Calculated properties

Cu2HgSiSe4 [Pmn21], Sb substituting for Hg, 1 in 4; r2SCAN; length of lattice vector a: 8.262 Å; b: 6.694 Å; c-axis length: 6.590 Å; average distance from the dopant site to its 4 nearest neighbors: 2.855 Å; relative change in volume per atom: 1.111 %
In2BiO5 (indium bismuth oxide) [C2/c]; r2SCAN; length of lattice vector a: 10.97 Å; b: 5.708 Å; c-axis length: 7.714 Å; volumetric mass density: 7.622 g/cm3; mean nearest-neighbour distance: 2.140 Å; β (conventional cell): 110.7 deg
Cd2Hg4ZnTe7 [Cm]; r2SCAN; length of lattice vector a: 7.960 Å; b: 4.595 Å; c-axis length: 26.48 Å
CuSbS2 [P-1]; r2SCAN; length of lattice vector a: 4.755 Å; b: 6.339 Å; c-axis length: 12.59 Å
Ti2FePt intermetallic [P4/mmm]; r2SCAN; length of lattice vector a: 2.868 Å; c-axis length: 6.843 Å; volumetric mass density: 10.22 g/cm3; mean nearest-neighbour distance: 2.594 Å; minimum nearest-neighbour distance: 2.530 Å
ordered In0.4Ga0.6P0.4As0.6 [Cm], point defect Ge_{In} (next to 3 As and 1 P), 1 out of 6; r2SCAN; length of lattice vector a: 7.036 Å; b: 4.052 Å; c-axis length: 16.85 Å; average distance from the dopant site to its 4 nearest neighbors: 2.448 Å; relative change in volume per atom: -0.617 %
ZrNi4Cu intermetallic [F-43m]; r2SCAN; length of lattice vector a: 6.664 Å
HfRh2Ga intermetallic [I4/mmm], point defect Pt_{Rh}, 1 out of 16; r2SCAN; length of lattice vector a: 4.189 Å; c-axis length: 6.994 Å; average distance from the dopant site to its 12 nearest neighbors: 2.822 Å; relative change in volume per atom: 0.403 %